Simulation summary

- W native oxide, modeled as a-WO3 with 4.1 OH/nm², reaction C4H9S* + H2 → BuSH + H* at a full inhibitor layer of butanethiol (bound by BuSH + OH* → C4H9S* + H2O; 4.1 per nm²), supercell area 1.46 nm², p_gas = 10 Pa: transition-state theory on r²SCAN+rVV10 (remark: this method missed its lab check on layers' densities and losses; one patch of a glass that a learned potential made) log10 of the rate constant of the reverse reaction in s⁻¹ at 250 °C 7.2, log10 γ (γ = reaction probability per collision) at 250 °C -16.6
- the reaction CHOH* → COH* + H* on Pt(111): RPBE//rev-vdW-DF2 (remark: not checked against measurements) reaction energy for separately adsorbed reactants and products -0.52 eV
- HfAl (Cmcm), random substitution of hafnium by aluminum, 12% of Hf sites, equivalent to 6.2 per 100 total lattice sites: r²SCAN on PBEsol geometries approximate Hf share of the projected DOS at the Fermi level 89 %, approximate Al share of the projected DOS at the Fermi level 11 %
- 2-atom Ag cluster on the clean buckled-dimer Ge(100)-p(2×2) surface, no reaction with the surface: PBEsol (remark: the same calculation in r2SCAN+rVV10 missed its lab check; an atom lies within the surface) energy of the heaped or upright form less the flat-lying form 0.59 eV
- the gas-phase dissociative ionization e⁻ + Sr(C5Me5)2 → Sr(C5Me5)⁺ + C5Me5 + 2 e⁻: PBE0-D3(BJ)//ωB97X-D3(BJ) (remark: not checked against measurements) thermochemical onset at 0 K 7.88 eV
- Zr3P (P4_2/n): optB88-vdW//rev-vdW-DF2 (remark: not checked against measurements) ΔGf at T = 200 °C (harmonic, reference states: solid Zr, black P) -0.855 eV atom⁻¹, ΔGf at T = 300 °C (harmonic, reference states: solid Zr, black P) -0.849 eV atom⁻¹, ΔGf at T = 400 °C (harmonic, reference states: solid Zr, black P) -0.844 eV atom⁻¹
- clean (110) surface of tungsten, Mo(CO)6 adsorbed on a full inhibitor layer of acetylacetone (enol) (bound by Hacac → C5H7O2* + ½ H2; 2.7 per nm²), supercell area 1.48 nm², p_gas = 10 Pa: transition-state theory on r²SCAN+rVV10 (remark: not checked against measurements; with estimated vibrations) log10 of the equilibrium fractional coverage of the molecular (non-dissociated) precursor state at 250 °C, ignoring its reactions -9.2
- pair of neutral Mg and Tl atoms in vacuum, lowest-energy electronic solution found, classical scattering integral over the repulsive part of the pair potential, energy as ECM: scalar-relativistic Hartree-Fock (remark: not checked against measurements) σm at 100 eV 4.09 Å², σm at 300 eV 2.49 Å², σm at 1000 eV 1.27 Å², σm at 3000 eV 0.631 Å²
- the gas-phase reaction GeCl3(NSi2H6) → GeCl3 + NSi2H6, NSi2H6: disilylamido: a collision-limit estimate on CCSD(T)//PBE0-D3(BJ) (remark: not checked against measurements) log10 of an upper bound on the high-pressure rate constant in s⁻¹ at 200 °C -22.9, log10 of an upper bound on the high-pressure rate constant in s⁻¹ at 300 °C -15.4, log10 of an upper bound on the high-pressure rate constant in s⁻¹ at 400 °C -10.2
- (101)-oriented alpha-cristobalite SiO2 with a silanol number of 4.9 OH/nm2 (all single silanols), reaction O-H* + BMe3 → O-BMe2* + CH4 (first ligand exchange), 1.63 nm² supercell: transition-state theory on rev-vdW-DF2//r²SCAN+rVV10 (remark: r2SCAN+rVV10 missed its lab check on barriers) decadic logarithm of the rate of passage over the barrier (s⁻¹ per empty site) starting from gas at 1 Torr and 100 °C -6.7, decadic logarithm of the rate of passage over the barrier (s⁻¹ per empty site) starting from gas at 1 Torr and 200 °C -5.3, decadic logarithm of the rate of passage over the barrier (s⁻¹ per empty site) starting from gas at 1 Torr and 300 °C -4.3, decadic logarithm of the rate of passage over the barrier (s⁻¹ per empty site) starting from gas at 1 Torr and 400 °C -3.6, lg(k/s⁻¹) for passage over the barrier from the adsorbed state at 100 °C 0.4, lg(k/s⁻¹) for passage over the barrier from the adsorbed state at 200 °C 2.7
- amorphous In-Ga-Zn oxide (In:Ga:Zn = 1:2:1), In atom (neighbours O at 2.05, 2.14, 2.15, 2.18 and 2.35 Å; nearest metal Zn at 2.98 Å; 7.22 Å from the defect) at an O vacancy holding one H (charge 0; as H on metal; the missing O was bonded to 1 In, 1 Ga and 1 Zn; nearest metals In at 2.0 Å, Zn at 2.1 Å, Ga at 2.5 Å, Ga at 3.2 Å and Zn at 3.5 Å): LAK on r²SCAN geometries (remark: not checked against measurements; a learned potential made the glass; the isotropic part lacks core polarization; this form is never the stable one in HSE06) isotropic hyperfine interaction with the indium-115 nucleus 26.2 MHz, ¹¹⁵In hyperfine coupling tensor principal component (smallest in magnitude) 25.1 MHz, ¹¹⁵In hyperfine coupling tensor principal component (intermediate in magnitude) 25.1 MHz, ¹¹⁵In A-tensor principal value (largest by absolute value) 28.5 MHz
- monoclinic hafnium oxide, B replacing Hf, charge -1, C1 symmetry, local vibrational mode: the 2nd highest of 3: PBEsol at r²SCAN's lattice (remark: its lab check passed, but had no case like this) harmonic vibrational frequency 1131 cm-1